{"compound": "CuAl2", "space_group": "I4/mcm", "system": "C-N pair (interstitial C and interstitial N), θ phase structure, 96-site supercell, 2.78 Å apart, sharing 2 host neighbours, C beside 4 Al, N beside 4 Al", "method": "DFT-r2SCAN", "remark": "not checked against measurements", "binding energy of the complex (positive if association is favoured) [eV]": -0.634}
{"compound": "a-In–Ga–Zn–O with cation ratio In:Ga:Zn = 1:1:2", "system": "Zn atom (neighbours O at 1.85, 1.90 and 1.92 Å; nearest metal Zn at 2.72 Å; 1.73 Å from the defect) at an O vacancy (charge +2; the missing O was bonded to 2 In and 2 Zn; nearest metals Zn at 1.7 Å, In at 2.6 Å, Ga at 3.0 Å, Zn at 3.1 Å and Zn at 3.2 Å)", "method": "LAK ΔSCF on r2SCAN geometries", "remark": "not checked against measurements; a learned potential made the glass; includes a lasting rearrangement of the glass; without the cell's charged background, about 0.2 eV higher per unit of positive charge", "core-electron binding energy shift ΔCEBE of Zn 2p from the Zn mean in the defect-free film [eV]": 0.86}
{"compound": "amorphous InGaZnO4", "system": "H atom (of a hydroxyl; nearest O at 0.972 and 2.10 Å; its O has Zn at 1.95 Å (which has 4 O), Zn at 2.17 Å (4 O), In at 2.27 Å (6 O)) at interstitial H (charge -1; as a hydroxyl; nearest metals Zn at 2.3 Å, In at 2.4 Å, Zn at 2.4 Å, Zn at 2.5 Å and Zn at 2.8 Å)", "method": "LAK on r2SCAN geometries", "remark": "such values missed their lab check, which had only other elements; a learned potential made the glass; it may ionize in a larger cell; metals trap two of the electrons, and in HSE06 such forms are almost never as stable as charge +1; includes a lasting rearrangement of the glass", "²H QCC (C_Q) [MHz]": 0.277, "EFG asymmetry parameter η": 0.04}
{"compound": "amorphous Al2O3 with 7.2 OH per nm²", "system": "reaction O-H* + WCl5 → O-WCl4* + HCl at a full inhibitor layer of acetic acid (bound by AcOH + OH* → C2H3O2* + H2O; 5.4 per nm²), less one molecule per cell,, 1.11 nm² cell, gas at 10 Pa", "method": "transition-state theory on rev-vdW-DF2//r2SCAN+rVV10", "remark": "not checked against measurements; from a constrained structure, not a true saddle; one patch of a glass that a learned potential made; the reference layer relaxed to a lower form; the slab has a lower form; with estimated vibrations", "E_a(from adsorbed state, 400 °C) in the Arrhenius rate law [eV]": 3.06, "log10 of the forward rate constant from the adsorbed state (s⁻¹) at 400 °C": -9.0, "log10 of the reactive sticking coefficient at 400 °C": -17.8}
{"compound": "the reaction PF* → F* + P* on CoSi(100)", "method": "non-spin-polarized r2SCAN+rVV10//rev-vdW-DF2", "remark": "the same calculation in rev-vdW-DF2 missed its lab check; these minima needn't be the lowest", "forward barrier height from the neighbouring reactant-side minimum to the transition state [eV]": 0.142, "E_a,rev from the local minimum directly following the TS [eV]": 1.466}
{"compound": "Si nitride Si-N scission by HF (Si(NHSiH₃)₂F-NHSiH₃ cluster, aqueous phase)", "system": "3 further explicit waters, etchant at 1 mol/L, associative path", "method": "ωB97M-V/C-PCM//B3LYP-D4", "remark": "this method missed its lab check", "Gibbs free energy of the reactant complex relative to the separated reactants at 25 °C [kJ mol⁻¹]": 34.8, "Gibbs activation energy ΔG‡ of TS1 measured from the separate reactants (2 H transfers with formation of the Si-F bond, 25 °C) [kJ mol⁻¹]": 56.0, "ΔG of the first intermediate (adduct) vs. separated reactants at 25 °C [kJ mol⁻¹]": 43.6, "Gibbs free energy of the second intermediate (adduct) relative to the separated reactants at 25 °C [kJ mol⁻¹]": -1.8, "free energy of the third transition state (Si-N bond breaking) with respect to the isolated reactants at 25 °C [kJ mol⁻¹]": 2.9, "ΔG_PC relative to isolated reactants (T = 25 °C) [kJ mol⁻¹]": -19.8}
{"compound": "initially bare m-HfO₂(-111) after adsorption of 3.1 HBr/nm²", "system": "1.31 nm² cell", "method": "RPBE//r2SCAN+rVV10", "remark": "a rebuilt layer, which a real surface needn't reach", "shift of the vacuum level from the unmodified surface, relative to the potential deep in the slab [eV]": 0.48}
{"compound": "the gas-phase reaction [Sn(OEt)4]2 → 2 Sn(OEt)4", "method": "r2SCAN-D4//PBE0-D3(BJ)", "remark": "not checked against measurements", "heat of dissociation at 298 K [kJ mol⁻¹]": 147.6}
{"compound": "Mo(110), with half a layer of O in threefold hollows (2×1)", "system": "(dimethylamino)trimethylsilane adsorbed, 1.12 nm² cell", "method": "transition-state theory on r2SCAN+rVV10", "remark": "not checked against measurements", "Arrhenius parameter E_a of molecular desorption at 250 °C [eV]": 0.81, "log₁₀ of the Arrhenius prefactor for desorption of the intact molecule, in s⁻¹, at 250 °C": 19.1, "log10(k_des/s⁻¹) for molecular desorption at 150 °C": 9.4, "log10(k_des/s⁻¹) for molecular desorption at 250 °C": 11.3, "log10(k_des/s⁻¹) for molecular desorption at 350 °C": 12.5}
{"compound": "Pd", "space_group": "Fm-3m, no. 225", "system": "in shear on (111) along [11-2], other stresses relaxed", "method": "DFT-r2SCAN", "remark": "a lower, probably false magnetic state was set aside", "change in volume when sheared to 1.4% strain [%]": 0.0, "change in volume when sheared to 3.5% strain [%]": 0.0, "change in volume when sheared to 5.2% strain [%]": 0.1, "change in volume when sheared to 7% strain [%]": 0.1, "change in volume when sheared to 10.5% strain [%]": 0.2, "change in volume when sheared to 14% strain [%]": 0.3}
{"compound": "Si- and Ti-codoped o-HfO₂ (Pca2₁), Si at 3.12% and Ti at 3.12% of the cation sublattice", "system": "stress-free, one quasi-random Hf30SiTiO64 cell, single domain, axis 1 the long one and 3 along the polarization as counted from fluorite", "method": "DFT (LDA)", "remark": "not checked against measurements", "C11 [GPa]": 362, "C22 [GPa]": 389, "C33 [GPa]": 396, "C23 [GPa]": 134, "C13 [GPa]": 114, "C12 [GPa]": 134}
{"compound": "RuCp2 adsorbed on Ge(100)-(2×1), with one OH and one H on each dimer, and every OH on the same side of the row", "system": "coverage 0.78 per nm², intact", "method": "r2SCAN+rVV10", "net atoms-in-molecules (Bader) charge on the adsorbate [e]": 0.05, "VL shift upon adsorption [eV]": -0.30}
{"compound": "TiN", "space_group": "Fm-3m, no. 225", "system": "point defect Niᵢ", "method": "RPBE on r2SCAN geometries", "remark": "not checked against measurements", "heat of solution of Ni from bulk nickel [eV]": 5.89}
{"compound": "amorphous SiO₂ bearing 4.1 OH groups per square nanometer", "system": "C atom (in a molecule with no bond to the surface; bonded to 2 F and C; one of 2 alike) of intact adsorbed hexafluorobutadiene, coverage 0.69 per nm²", "method": "HSE06 ΔSCF on r2SCAN+rVV10 geometries", "remark": "its lab check passed, but had no case like this; one small patch, and a learned potential made the glass; the surface is metastable, as it has a lower form", "carbon 1s ionisation energy referred to the adsorbate-free surface's vacuum level after calibration against a single measured line [eV]": 295.64}
{"compound": "SiON wet-etch step in which HF₂⁻ cleaves the Si-O bond of the model cluster Si(NH₂)₂(OH)-OSiH₃ in water", "system": "3 further explicit waters, etchant at 1 mol/L, a second alternative to the lowest path found, associative path", "method": "r2SCAN-D4/SMD//B3LYP-D4", "remark": "this method missed its lab check", "effective activation Gibbs energy at 25 °C (maximum rise above the lowest preceding minimum, reactants included) [kJ mol⁻¹]": 78.0}
{"compound": "bare W(110)", "system": "methoxo(methyl)bis(methylcyclopentadienyl)hafnium adsorbed on a full inhibitor layer of butylphosphonic acid (bound by BuPO3H2 → PC4H10O3* + ½ H2; 5.4 per nm²), 1.48 nm² cell, gas at 10 Pa", "method": "transition-state theory on rev-vdW-DF2//r2SCAN+rVV10", "remark": "not checked against measurements; with estimated vibrations", "log10 of the equilibrium fractional coverage of the molecular (non-dissociated) precursor state at 250 °C, ignoring its reactions": -10.5}
{"compound": "wurtzite Al₀.₇₅Sc₀.₂₅N(0001) film sandwiched between two Cr(111) electrodes under short-circuit boundary conditions", "system": "8 cation planes thick, ordered alloy with zigzag chains of the rarer cation, bcc Cr strained to fit the film, abrupt single-domain model, at the interface that the polarization points away from", "method": "r2SCAN+rVV10", "remark": "not checked against measurements; the electrode is strained by up to 7.1%; an electrode reconstructed", "density of atomic contacts across the interface between film-side N and electrode-side Cr [per nm²]": 13.9, "closest N(film)···Cr(electrode) contact [Å]": 1.89, "mean interfacial bond length between film N and electrode Cr [Å]": 2.03, "density of atomic contacts across the interface between film-side Al and electrode-side Cr [per nm²]": 13.9, "closest Al(film)···Cr(electrode) contact [Å]": 2.58, "mean interfacial bond length between film Al and electrode Cr [Å]": 2.87}
{"compound": "uncharged 180° domain wall in an NbOI2-type monolayer of NbOBr2", "system": "at +2% strain along the metal-oxygen chain axis with the other axis held, started within a pair of chains, two walls per 2 cells", "method": "r2SCAN+rVV10", "remark": "not checked against measurements; the wall may be at a saddle, and functionals differ widely", "domain wall formation energy (< 0 when stripe domains are lower in energy) [meV/Å]": 1.82, "polar displacement ratio u_max/u_0 (peak between walls over uniform layer)": 0.98}
{"compound": "wurtzite CdS", "space_group": "P6₃mc, no. 186", "system": "point defect Crᵢ", "method": "r2SCAN+rVV10", "net atomic charge of Cr from Bader analysis, defect charge state +3 [e]": 1.43, "net atomic charge of Cr from Bader analysis, defect charge state +2 [e]": 1.23, "net atomic charge of Cr from Bader analysis, defect charge state +1 [e]": 0.83}
{"compound": "gas-phase reaction MnI2 → MnI + I", "method": "PBE0-D3(BJ)", "length of the Mn-I bond to the dissociating ligand before dissociation [Å]": 2.519, "cumulative Wiberg-Mayer bond order of the leaving ligand to the remaining fragment": 0.67, "reciprocal of the compliance constant of the bond that breaks [N/m]": 157, "QTAIM charge of the leaving ligand in the reactant [e]": -0.57, "vertical electronic dissociation energy (unrelaxed fragments) [kJ mol⁻¹]": 344}
{"compound": "gas-phase ion-pair formation e⁻ + AlCl2(NMe3) → AlCl2⁻ + NMe3⁺ + e⁻", "method": "ωB97M-V//ωB97X-D3(BJ)", "remark": "not checked against measurements", "0 K thermochemical threshold energy [eV]": 6.66}
{"compound": "ZnS", "space_group": "F-43m", "system": "intrinsic stacking fault on (111), under 2% tensile biaxial strain in the plane", "method": "PBEsol on r2SCAN geometries", "electron potential-energy step across the fault, towards the cation face [eV]": 0.042}
{"compound": "CCNH adsorbed on Ni/Si-terminated NiSi(111)", "method": "optB88-vdW//rev-vdW-DF2", "remark": "the same calculation in rev-vdW-DF2 missed its lab check", "formation energy E_f with respect to gaseous CH₄, NH₃ and H₂ [eV]": 2.95}
{"compound": "gaseous SiH3I", "system": "name: iodosilane", "method": "ωB97X-D3(BJ)", "zero-point energy correction [eV]": 0.700, "lowest normal-mode frequency (harmonic) [cm^-1]": 385, "highest vibrational frequency in the harmonic approximation [cm^-1]": 2287}
{"compound": "InN", "space_group": "P6₃mc, no. 186", "system": "Frank-Shockley partial with b = 1/6⟨20-23⟩, Burgers vector 1/6⟨2-203⟩, line along ⟨11-20⟩, fault plane (0001), lowest core structure found, dipole array with cores 15 Å apart", "method": "DFT-r2SCAN", "remark": "not checked against measurements; the cell has little or no gap, so it may not be converged", "length of the most compressed In-N bond, N core [Å]": 2.09, "largest In–N bond distance at the N core [Å]": 2.26, "N–N bond distance in the N core [Å]": 1.52}
{"compound": "4H-SiC", "space_group": "P6₃mc, no. 186", "system": "P_Si–Hᵢ pair, 4H polytype, charge 0, on the Si site with 4 C at 1.89 to 1.90 Å, atom: P with 1 H at 1.58 Å and 4 C at 1.84 to 1.98 Å, part of the defect", "method": "HSE06 ΔSCF on r2SCAN geometries", "remark": "such values missed their lab check, which had only other elements", "P 2p core-level binding energy shift relative to substitutional P on the Si site in charge state +1 [eV]": -0.82}
{"compound": "gaseous Ta(NtBu)F2", "system": "name: (tert-butylimido)difluorotantalum", "method": "B2GP-PLYP-D3(BJ)//ωB97X-D3(BJ)", "remark": "not checked against measurements", "vertical ionization potential [eV]": 8.28, "adiabatic ionization potential [eV]": 7.75, "electron affinity (vertical) [eV]": 1.36, "adiabatic electron affinity (EA_a) [eV]": 1.41, "VDE of the anion [eV]": 1.47}
{"compound": "O_i defect in amorphous In-Zn oxide, cation ratio In:Zn = 2:1", "system": "at a site where it rests at charge 0 as a peroxide ion, with O bonded to In at 2.21 Å, In at 2.27 Å, In at 2.27 Å, and O bonded to In at 2.09 Å, In at 2.36 Å, In at 2.64 Å, Fermi level at the conduction band minimum, against ½O2", "method": "DFT-HSE06", "remark": "a learned potential made the glass; not checked against measurements, and a related check on crystals missed; one site in one model", "defect formation energy, q = 0 [eV]": 0.97, "defect formation energy, q = -2 [eV]": -0.49}
{"compound": "a-In–Ga–Zn–O with cation ratio In:Ga:Zn = 3:1:1", "system": "O atom (bonded to 3 In and 1 Zn; 3.23 Å from the defect) at an O vacancy holding two H (charge 0; as two H on metals; the missing O was bonded to 3 In and 1 Ga; nearest metals Ga at 1.8 Å, In at 2.3 Å, In at 2.7 Å, In at 2.7 Å and In at 3.4 Å)", "method": "DFT-r2SCAN", "remark": "such values missed their lab check; a learned potential made the glass", "oxygen-17 quadrupolar coupling C_Q [MHz]": 2.57, "EFG asymmetry parameter η": 0.75}
{"compound": "H2O impurity (one molecule, intact or as two OH) in amorphous 1:3:2 In-Ga-Zn oxide", "system": "at a site beside a void where it rests at charge 0 as two hydroxyls, with O bonded to Ga at 1.91 Å, Zn at 2.05 Å, and O bonded to Zn at 2.03 Å, Zn at 2.06 Å, In at 2.17 Å", "method": "DFT-r2SCAN", "remark": "a learned potential made the glass; not checked against measurements, and a related check on crystals missed; one site in one model; includes a lasting rearrangement of the glass", "ΔE(molecule → 2 OH) [eV]": -1.33}
{"compound": "gaseous Hf(OH)2", "system": "name: dihydroxohafnium", "method": "ωB97M-V//ωB97X-D3(BJ)", "remark": "not checked against measurements", "vertical ionization potential [eV]": 7.08, "adiabatic ionization potential [eV]": 6.66, "adiabatic electron affinity (EA_a) [eV]": 0.10, "VDE of the anion [eV]": 0.27}
{"compound": "the gas-phase reaction PH2(NEtMe) → PH2(NHMe) + C2H4", "method": "r2SCAN-D4//PBE0-D3(BJ)", "remark": "not checked against measurements", "single-step barrier height in enthalpy at 298 K [kJ mol⁻¹]": 269.8}